First-principles data

HSE gives CoPt$_{2}$Ni (P4/mmm) (remark: doubtful) a volume per atom of 13.7 Å3/atom.
HSE predicts that CaLa$_{2}$SnN (P4/mmm) has a volume per atom of 25.6 Å3/atom.